We ran DFT (LDA) on HfTiCrIr (No. 139) and found that its magnetic moment is 0.1 Bohr magnetons per atom. We ran DFT-HSE06 on the Hf₂TiCrC₄ (010) surface (No. 12) (film 6.3 angstroms in thickness) and found that its magnetic moment is 0.2 Bohr magnetons per atom. We ran rVV10 on the LaFeSi₂ (001) surface (No. 63) (film 10.0 angstroms in thickness) and found that its magnetic moment is 0.2 Bohr magnetons per atom. When the VNiGe (010) surface (No. 62) (film 7.2 angstroms in thickness) is calculated with HSEsol, the magnetic moment is 0.8 Bohr magnetons per atom. We ran DFT-r2SCAN on the MnRuNiAl (110) surface (No. 216) (film 8.2 angstroms in thickness) and found that its magnetic moment is 1.1 Bohr magnetons per atom. When a 2D form of Ag₂MoBr₆ (No. 148) (2-layer-thick film) is calculated with rVV10, the magnetic moment is 0.2 Bohr magnetons per atom. We ran DFT-HSE06 on Mn2Ag2AlS6 (C2/m) and found that its magnetic moment is 0.6 Bohr magnetons per atom. We ran DFT-PBEsol on the (010) surface of NiWO₄ (nickel(II) tungstate) (No. 14) (film 4.7 angstroms in thickness) and found that its magnetic moment is 0.3 Bohr magnetons per atom.